1. Sc2TeSe (P4/mmm): DFT-LDA Debye characteristic temperature from elastic data 310.0 K
2. PbRuO3 (P21/m), at 8 GPa: r²SCANh calculated band gap Eg 0.82 eV
3. TiO (P-62m), +1.5% biaxial (0001) strain at constant perpendicular cell length: PET-OMat-S (machine-learned potential) ΔE vs. the undeformed cell 7.897 meV atom⁻¹, average of the two in-plane principal stresses (tension taken as positive) 7.477 GPa
4. TlInCl6 (C2), -3.6% biaxial (001) strain at constant perpendicular cell length: HSE06+D3 (remark: doubtful) hole eff. mass (directional harmonic avg.) 2.391 m₀
5. Np (P4/nmm): PBEsol+SOC (remark: doubtful) mean Fermi speed 1.671 10⁵ m/s
6. Ru2NiGeSi2 (P4/mmm): GGA-PBEsol minimum optical phonon frequency ω_min at the Γ point (imaginary modes negative) 104.5 cm-1
7. C2H2N2S2 (Pbca), at 3 GPa: CHGNet 0.3.0+D3(BJ) (machine-learned potential) (remark: without LO-TO splitting) top zone-centre optical mode 2964 cm-1
8. ScTiSnN (P-3m1): SCAN+rVV10 DOS near EF (about ±0.2 eV) 0.476 states/eV per atom
9. NiAl3 (Pmmm), +1.6% biaxial (001) strain at constant perpendicular cell length: vdW-DF minimum optical phonon frequency ω_min at the Γ point (imaginary modes negative) 86.85 cm-1
10. Hf2MoSiC4 (P3m1), P3m1 ordered phase, 40% dissimilar pairs: PET-MAD-S 1.6 (machine-learned potential) mean atomic volume 13.7 Å^3/atom
11. V6MoFe (P4/mmm): GGA-PBEsol DOS near EF (about ±0.2 eV) 0.966 states/eV per atom
12. Ta2SiSeTe (P3m1): rev-vdW-DF2 mean atomic volume 21.7 Å^3/atom